DFT results

## orthorhombic dicobalt germanide (Pnma)
PBEsol results
E_f: -0.21 eV per atom

## Hf8Si(CN2)3N10 (C2/m), no spin
r2SCANh results
E_f: -1.24 eV per atom

## monoclinic In2GeS4 (C2/m)
r²SCAN results
E_f: -0.55 eV per atom

## tetragonal ordered Hg0.2Zn0.8Te0.2Se0.8 (I-4m2)
r2SCAN+rVV10 results
E_f: -0.63 eV per atom

## monoclinic Re2OsCsSe4Cl3 (Cc)
r2SCAN+rVV10 results
E_f: -0.94 eV per atom

## trigonal Pb3Ca9O2 (P-3m1)
r²SCAN results
E_f: -1.40 eV per atom

## NdSc3Hf4O14 (R-3m)
r²SCAN results
E_f: -3.64 eV per atom

## In2WO6 (P212121)
r²SCAN results
E_f: -2.05 eV per atom

## orthorhombic TiTm2O5 (Pnma)
r²SCAN results
E_f: -3.81 eV per atom

## monoclinic ZrAgKS3 (P2_1/m)
r2SCAN+rVV10 results
E_f: -1.38 eV per atom

## triclinic Sb5Se5S2 (P1)
r²SCAN results
E_f: -0.23 eV per atom

## monoclinic TlAsSe3 (P2_1)
r2SCAN+rVV10 results
E_f: -0.20 eV per atom

## Er8Mn3Mo5O28 (C2)
r2SCAN+U results
E_f: -3.00 eV per atom

## orthorhombic Fe2YGdO6 (Pmc2_1)
r²SCAN results
E_f: -2.78 eV per atom

## cubic BiSc3O (Pm-3m)
r2SCAN+rVV10 results
E_f: -1.48 eV per atom

## tetragonal Al2RhNi (P4/mmm)
r²SCAN results
E_f: -0.90 eV per atom

## orthorhombic Lu2Ba2O5 (Pbam)
r²SCAN results
E_f: -3.38 eV per atom

## cubic ZnHf (Pm-3m)
r2SCAN+rVV10 results
E_f: -0.24 eV per atom

## TaAl15Sb12As4 (R3m)
r2SCAN+rVV10 results
E_f: -0.22 eV per atom

## monoclinic Zn16PoO15 (Cm)
B3LYP results
E_f: -1.50 eV per atom

## Ag2BeSiTe4 (I-4)
HSE06 results
E_f: -0.26 eV per atom

## tetragonal Al3TaZr4 (I4/mcm)
r²SCAN results
E_f: -0.41 eV per atom

## InGaSnO5 (P2/m)
HSE06 results
E_f: -1.75 eV per atom

## monoclinic Bi2Ba (P2_1/m)
r2SCAN+rVV10 results
E_f: -0.82 eV per atom

## orthorhombic MoNbB (Cmcm)
r²SCAN results
E_f: -0.56 eV per atom

## cubic Li7AsN4 (P-43m)
r²SCAN results
E_f: -0.55 eV per atom

## tetragonal Rh4ThB4 (P4_2/nmc)
PBEsol results
E_f: -0.63 eV per atom

## Ca3Cu12Sn16VO48 (Fmm2)
HSE06 results
E_f: -1.49 eV per atom

## rhombohedral rubidium metaborate (R-3c)
r²SCAN results
E_f: -2.44 eV per atom
experiment: formation enthalpy = -971 kJ/mol, or -2.516 eV/atom (298 K)

## tetragonal GaAgPd2 (P4/mmm)
r²SCAN results
E_f: -0.45 eV per atom

## monoclinic TaTiC (C2/m)
r²SCAN results
E_f: -0.69 eV per atom

## orthorhombic Ga2PdTm (Cmcm)
r²SCAN results
E_f: -0.86 eV per atom